First-principles data

* nickel monosilicide (Pnma), germanium atoms randomly occupying silicon lattice sites, 3.1 defects per 100 lattice sites, i.e. 6% of the Si sublattice: PBEsol shortest distance from Ge to the nearest Ge 2.75 Å, shortest distance from Ge to the nearest Si 2.67 Å, shortest distance from Ge to the nearest Ni 2.30 Å, shortest distance from Si to the nearest Si 2.63 Å, shortest distance from Si to the nearest Ni 2.24 Å, shortest distance from Ni to the nearest Ni 2.60 Å
* aqueous cleavage of the Si-O bond of SiH2(OSiH3)-OSiH3 (a cluster model of hydrogen silsesquioxane) by water (helped by H3PO4), extra explicit waters: 3, etchant: 1 M, mechanism: associative: ωB97M-V/SMD//B3LYP-D4 (remark: this method missed its lab check) gas-phase electronic part of the Gibbs energy barrier at 25 °C 25.4 kJ/mol, continuum solvation part of the Gibbs energy barrier at 25 °C 0.1 kJ/mol, zero-point part of the Gibbs energy barrier at 25 °C -3.5 kJ/mol, thermal enthalpy part of the Gibbs energy barrier at 25 °C -3.4 kJ/mol, entropic (-TΔS) part of the Gibbs energy barrier at 25 °C 62.9 kJ/mol
* selenium-substituted ZnO in the wurtzite structure at an anion-site concentration of 4.17%, no applied stress or strain, modeled with a Zn48O46Se2 cell: HSE06 (remark: not checked against measurements) electromechanical coupling kt² 6.6 %
* C (Fd-3m), As on C's site, net spin 0 μB at charge +1 and 1 μB at charge 0: r²SCAN (remark: the carrier changes its orbital on the way; depends on the cell's size; such barriers missed their lab check, and real ones can be far lower) Marcus capture barrier (electron capture at charge +1) 0.00 eV